Computed values

Sc3ZrFe8 (R3m); r2SCAN; Zr local moment -0.88 μ_B
KCuPu₂Te₄ (Cmcm); r2SCAN+rVV10; calculated lowest direct bandgap 0.66 eV; calculated band gap with SOC 0.43 eV